First-principles data

SrFe2P4O14 (P-1) | HSEsol (remark: not the ground state) | calculated largest energy gap near the Fermi level 3.662 eV | calculated energy of the lowest unoccupied state relative to the highest occupied state 3.662 eV | highest spin moment of any atom 4.091 μ_B